Formula; Symmetry; Case; Method; Surface energy [J/m²]
FeNiB2(010) slab; Pmn21; 15.3 Å thick layer; PET-OMat-S (machine-learned potential); 2.1